Computed values

Formula	Space group	Theory	Optical reflectivity R at 450 nm [%]	Optical reflectivity R at 550 nm [%]	Optical reflectivity R at 633 nm [%]	Optical reflectivity R at 650 nm [%]
hexagonal C1 Pd1 Ti2	#194	r²SCAN	44	45	42	42
orthorhombic Ca1 Mg3 Pd1	#65	r²SCAN	69	73	76	76
tetragonal Ge2 In1 Pd7	#139	r²SCAN	54	59	62	63
tetragonal Mo1 Nb4 Ru1	#123	r²SCAN	61	62	62	62